First-principles data

TiCu4 (space group I4/m) / mTASK / DOS near E_F (about ±0.4 eV) 0.466 states/eV per atom
Y3Rh2AuIn3 (space group P-62m), Cd substituting for In, 11.1% Cd / WC / DOS near E_F (about ±0.4 eV) 0.637 states/eV per atom
beta-WB (space group Cmcm), Mo_W, 1-in-14 replacement / r2SCAN+SOC / DOS near E_F (about ±0.4 eV) 0.360 states/eV per atom
Ti2CrIr (space group P4/mmm), Mn_Cr, 25% Mn substitution / DFT-PBEsol / DOS near E_F (about ±0.4 eV) 0.743 states/eV per atom / DOS spin polarization near E_F -10.67 %